Crystal; Space group; Theory; Hole effective mass along the b axis [m_e]; Hole band mass in a direction inclined at 6° to [100] [m_e]; Effective hole mass along a direction tilted 6° from the normal to the a–b plane [m_e]
Cs4AcO4; C2/m; r2SCAN+rVV10; 2.2; 7.0; 40